monoclinic ZnAlBiTe (space group No. 8) was studied in r²SCAN+D3(BJ)-ATM, where its cell volume per atom equals 30.0 Å³ per atom.

trigonal LiRuF₆ (space group No. 149) (+1% biaxial strain in the (11-20) plane) was studied in r²SCAN, where its lowest Γ-point phonon frequency excluding acoustic modes (imaginary reported as negative) equals 122.9 cm^-1.

Within r²SCAN, cubic Ca₂AuP (space group No. 225) is found to have an elastic modulus C44 of 22.96 GPa, a Poisson's ratio (Voigt–Reuss–Hill average) of 0.262, a longitudinal wave speed c_L in a polycrystal of 4.292 km/s, a transverse acoustic velocity v_T in polycrystalline form of 2.437 km/s and an elastic Debye temperature θ_D of 285.0 K.

CuGe2As3 (space group Cm) was studied in HSE06, where its cell volume per atom equals 22.1 Å³ per atom.